First-principles data

According to PET-OMat-S (machine-learned potential), iron nickel silicide (FeNiSi2) in Pmn2_1 (-3% biaxial strain in the (001) plane) has an energy relative to the unstrained cell of 22.47 meV/atom and a mean in-plane stress, positive in tension of -10.25 GPa. At the PET-MAD-S 1.6 (machine-learned potential) level, ordered W0.5Mo0.5Si2 in C2/m (-3% biaxial strain in the (001) plane) shows an energy relative to the unstrained cell of 37.88 meV/atom and a mean in-plane stress, positive in tension of -16.15 GPa. At the PET-OMAD-S (machine-learned potential) level, palladium platinum cobalt oxide (Pd2PtCo3O6) in C2/m (-0.75% biaxial strain in the (010) plane) shows an energy relative to the unstrained cell of 1.777 meV/atom and a mean in-plane stress, positive in tension of -3.837 GPa. At the PET-OMat-S (machine-learned potential) level, Mn5FeSn2 in Amm2 (+1.2% biaxial strain in the (010) plane) shows an energy relative to the unstrained cell of 2.756 meV/atom and a mean in-plane stress, positive in tension of 2.567 GPa. According to PBE, ordered Ga0.125Al0.875As in P-4m2 (+3% biaxial strain in the (001) plane) has an energy relative to the unstrained cell of 13.24 meV/atom and a mean in-plane stress, positive in tension of 2.908 GPa. According to MACE-MPA-0 (machine-learned potential), ullmannite nickel antimony sulfide (+1.6% biaxial strain in the (001) plane) has an energy relative to the unstrained cell of 5.827 meV/atom and a mean in-plane stress, positive in tension of 3.175 GPa. At the MACE-MPA-0 (machine-learned potential) level, lead oxide (Pb6O) in P-31c (-3% biaxial strain in the (0001) plane) shows an energy relative to the unstrained cell of 8.104 meV/atom and a mean in-plane stress, positive in tension of -1.643 GPa. At the PBE level, scandium indium nitride (Sc2InN3) in P-3m1 (+2.4% biaxial strain in the (0001) plane) shows an energy relative to the unstrained cell of 17.14 meV/atom and a mean in-plane stress, positive in tension of 9.593 GPa. According to PBEsol, the La-Sc-In compound La2ScIn9 in P-3m1 (+3% biaxial strain in the (0001) plane) (remark: doubtful) has an energy relative to the unstrained cell of 13.91 meV/atom. According to GFN1-xTB (tight binding), titanium tungsten carbide (Ti4WC5) in R-3m (+2% uniaxial strain along [0001], other dimensions held) has an energy relative to the unstrained cell of 5.025 meV/atom and a uniaxial stress, positive in tension of 8.165 GPa. At the MACE-MPA-0 (machine-learned potential) level, ordered W0.5Mo0.5Zn6 in R-3m (-1.5% biaxial strain in the (0001) plane) shows an energy relative to the unstrained cell of 6.338 meV/atom and a mean in-plane stress, positive in tension of -4.301 GPa. According to rigid-ion Morse (force field), Al2GeSiO7 in Cm (-0.75% biaxial strain in the (001) plane) has an energy relative to the unstrained cell of 1.308 meV/atom and a mean in-plane stress, positive in tension of -2.756 GPa. According to PBEsol, zinc-blende CdS in F-43m (-1% biaxial strain in the (001) plane) has an energy relative to the unstrained cell of 0.873 meV/atom and a mean in-plane stress, positive in tension of -0.500 GPa. At the SevenNet-0 (machine-learned potential) level, NaH in Fm-3m (+0.5% biaxial strain in the (001) plane) shows an energy relative to the unstrained cell of 0.085 meV/atom and a mean in-plane stress, positive in tension of 0.194 GPa. At the rigid-ion Morse (force field) level, barium zirconium titanium oxide (Ba3ZrTi2O9) in P4/mmm (-1% biaxial strain in the (001) plane) shows an energy relative to the unstrained cell of 2.583 meV/atom and a mean in-plane stress, positive in tension of -3.114 GPa. At the MACE-MPA-0 (machine-learned potential) level, vacancy-ordered double perovskite rubidium hexachlorostannate (-1.5% uniaxial strain along [110]) shows an energy relative to the unstrained cell of 0.283 meV/atom and a uniaxial stress, positive in tension of -0.198 GPa. At the PBEsol level, wurtzite AlSb in P63mc (-1.5% biaxial strain in the (0001) plane) shows an energy relative to the unstrained cell of 5.109 meV/atom and a mean in-plane stress, positive in tension of -1.869 GPa. According to GFN1-xTB (tight binding), bismuth selenide (Bi3Se4) in R-3m (+0.8% uniaxial strain along [1-100]) has an energy relative to the unstrained cell of -9.857 meV/atom and a uniaxial stress, positive in tension of -1.804 GPa. According to PBE+D3(BJ), WSSe in P-3m1 (+3% biaxial strain in the (0001) plane, other dimensions held) has an energy relative to the unstrained cell of 26.08 meV/atom and a mean in-plane stress, positive in tension of 7.157 GPa. According to PBE, 24R-silicon carbide (-1.2% uniaxial strain along [1-100]) has an energy relative to the unstrained cell of 2.208 meV/atom and a uniaxial stress, positive in tension of -5.560 GPa. At the MACE-MPA-0 (machine-learned potential) level, ordered WGe0.8Si1.2 in Cm (-1% biaxial strain in the (001) plane) shows an energy relative to the unstrained cell of 4.667 meV/atom and a mean in-plane stress, positive in tension of -5.364 GPa. At the PET-OMat-S (machine-learned potential) level, ordered Ge0.25Si0.75O2 in Cmmm (-1.5% uniaxial strain along [010]) shows an energy relative to the unstrained cell of 2.948 meV/atom and a uniaxial stress, positive in tension of -7.567 GPa. At the WC level, GaAlSbBi in P3m1 (+1.5% biaxial strain in the (0001) plane, other dimensions held) shows an energy relative to the unstrained cell of 4.581 meV/atom and a mean in-plane stress, positive in tension of 1.652 GPa. At the PBE level, ordered Mg0.75Zn0.25O in Cmmm (-2.4% uniaxial strain along [010], other dimensions held) shows an energy relative to the unstrained cell of 5.111 meV/atom and a uniaxial stress, positive in tension of -6.959 GPa.